First-principles data

According to HISS, Mg2GeSiO6 (010) (space group No. 14) (5.0 Å thin film) has a calculated band gap of 5.41 eV.
At the MACE-MPA-0 (machine-learned potential) level, the point defect Te_{As} in CsMg4P2As (space group No. 123) (1 in every 4 substituted) shows a substitution energy of 0.58 eV.
At the DFT (LDA) level, the point defect Ce_{Ca} in davemaoite (CaSiO3) (space group No. 221) (1 in every 8 substituted) (remark: doubtful: it includes the strain energy of another functional's geometry) shows a substitution energy of 2.72 eV.
According to DFT-r2SCAN, the (100) surface of UOS (space group P4/nmm) (5.6 Å film) has an EA of 4.27 eV.
At the DFT-PBEsol level, YPdAl (001) (space group No. 62) (3.8 Å thin film) shows an average DOS within approximately ±0.2 eV of the Fermi level of 0.840 states/eV per atom.
At the DFT-r2SCAN level, SrMoF6 (110) (space group No. 225) (9.2 Å thin film) shows an ionization potential of 4.81 eV.
According to DFT-PBEsol, CaLaAgTe3 (space group Cmcm) has a V/N of 30.3 A^3/atom.
According to DFT-r2SCAN, CaAg2S2 (space group No. 164) has a V/N of 20.7 A^3/atom.